Computed values

A Zn atom (neighbours O at 1.85, 1.91 and 2.10 Å; nearest metal Zn at 2.73 Å; 1.89 Å from the defect) at an O vacancy (charge +1; the missing O was bonded to 1 In and 3 Zn; nearest metals Zn at 1.6 Å, Zn at 1.9 Å, In at 2.5 Å, Zn at 3.2 Å and Zn at 3.5 Å) in amorphous In-Ga-Zn oxide (In:Ga:Zn = 2:1:2) was studied in HSE06 on r²SCAN geometries (remark: not checked against measurements; a learned potential made the glass; the isotropic part lacks core polarization; this form is never the stable one in HSE06), where its isotropic value of the ⁶⁷Zn hyperfine A tensor equals 159 MHz, its smallest-magnitude principal component of the zinc-67 hyperfine interaction equals 149 MHz, its ⁶⁷Zn hyperfine coupling Ayy (intermediate-magnitude principal value) equals 153 MHz and its largest-magnitude principal value of the ⁶⁷Zn hyperfine tensor equals 176 MHz.
Within r²SCAN+rVV10, a silicon dangling bond with back bonds to two oxygen atoms and one silicon atom near the interface of SiO2 with Si0.75Ge0.25(110) strained to match the silicon lattice (1.4 Å into the amorphous SiO2 from interface 1, total charge 0, reaction: Si-H + H′2 → Si-H′ + HH′) (remark: one path at one site in one model; the same calculation in HSE06 missed its lab check) is found to have an Ea (forward) of 1.93 eV, a reverse energy barrier of 2.36 eV and a reaction energy ΔEr (EFS − EIS) of -0.43 eV.
Within scalar-relativistic r²SCAN, an isolated Si⁰–Sb⁰ atom pair (lowest state found, classical two-body scattering using the repulsive portion of V(R), COM collision energy) (remark: not checked against measurements) is found to have a MTCS at 100 eV of 4.01 Å², a MTCS at 300 eV of 2.40 Å² and a MTCS at 1000 eV of 1.25 Å².
a freestanding (001)-oriented brookite (Pbca) TiO2 film 6 cation layers thick (indices referred to a 9.2 × 5.4 × 5.1 Å cell, in-plane lattice parameters optimized, as-cut areas used, clean surfaces) was studied in r²SCAN on r²SCAN+rVV10 geometries (remark: not checked against measurements; these methods wrongly put other TiO2 phases below rutile), where its energy relative to bulk rutile (P42/mnm) equals 265.3 meV per cation and its energy of the parent bulk crystal relative to bulk rutile (P42/mnm) equals -28.7 meV per cation.
Within HSE06, the silicon–vacancy complex (SiGa–VGa) in wurtzite gallium(III) nitride (charge -1, spin 1/2, about C1 symmetry, nucleus: Ga with 4 N at 1.92 to 1.95 Å, 1.93 Å from the atom with the most spin) (remark: the isotropic part lacks core polarization) is found to have an A_iso(⁶⁹Ga) of -96.5 MHz and an axial hyperfine coupling constant b of ⁶⁹Ga (with A∥ = a + 2b) of 3.33 MHz.
Within rev-vdW-DF2, Al(CH3CH(CH2)CH3)(CH3O) adsorbed on Al-terminated Al3Ta(110) (remark: this method missed its lab check) is found to have a formation energy w.r.t. Al(s) + CH4(g) + H2O(g) + H2(g) of 1.32 eV.
Within r²SCAN+rVV10 with spin–orbit coupling, H on Se's site in free-standing monolayer GaSe (remark: such values missed their lab check) is found to have a charge-state transition level (+/0) referenced to the VBM of 1.09 eV, a charge-state transition level (+/0) under the CBM of 1.48 eV, a position of the +1/0 defect transition level relative to E_vac of -4.97 eV, a charge-state transition level (0/-) referenced to the VBM of 1.35 eV, a charge-state transition level (0/-) under the CBM of 1.22 eV and a position of the 0/-1 defect transition level relative to E_vac of -4.71 eV.
Within RPBE on rescaled r²SCAN geometries, an added hydrogen atom in amorphous Ti37Al27C36 (in one cell, at the highest saddle of the easiest endless path, with nearby atoms Al 1.78, Ti 1.89, Ti 2.19 Å away, without zero-point energy) (remark: not checked against measurements; for H in metallic glasses such barriers are mostly above the measured ones; a learned potential made the glass) is found to have an activation energy for permeation per atom relative to H2 gas of 0.70 eV and an Ea,diff of 0.79 eV.
gaseous Hf(vinyl)4 (name: tetravinylhafnium) was studied in PBE0-D3(BJ)//ωB97X-D3(BJ) (remark: not checked against measurements), where its vertical ionization energy equals 8.93 eV, its adiabatic ionization energy (AIE) including structural rearrangement of the cation equals 5.32 eV, its adiabatic EA equals 0.55 eV and its VDE (anion) equals 0.79 eV.
Within r²SCAN+rVV10, W(CO)6 on substrate-free graphene (associative (non-dissociative) adsorption at 0.77 nm⁻²) is found to have a shortest nonbonded distance from O of the adsorbed species to C of the substrate surface of 3.22 Å.
Within rev-vdW-DF2//r²SCAN+rVV10, the reaction O(surface) + 2 HF(g) → 2 F(surface) + H2O(g) on initially bare amorphous HfO2 slab with 5.0 O/nm² removed and 2 F added in place of each (in-plane supercell area: 1.20 nm2) (remark: not checked against measurements; a rebuilt layer, which a real surface needn't reach; one patch of a glass that a learned potential made) is found to have an integral reaction energy at this coverage, averaged from zero coverage of -1.92 eV and a mean energy change of the reaction on going from 2.5 nm⁻² to this coverage of -1.61 eV.
the gas-phase dissociation HfMe(OMe) → HfMe + OCH3 was studied in r²SCAN-D4//ωB97X-D3(BJ) (remark: not checked against measurements), where its BDE at 0 K equals 4.86 eV.